Calculated properties

Co(0001) (clean surface), surface Co atom (bonded to 9 Co, and to Mo of the adsorbate; 0.1 Å below the adsorbate-free surface's top heavy atom) beside the adsorbed product of the step MoO2Cl2 → MoOCl2* + O*, at a coverage of 1.19/nm² / PBEsol ΔSCF on r2SCAN+rVV10 geometries (remark: its lab check passed, but had no case like this; its calibration, in a metal, may not carry over; the product may have lower forms; about the mean of a spin-split line) / binding energy of the Co 2p3/2 photoemission line (zero at the Fermi level, calibrated using one measured line): 778.67 eV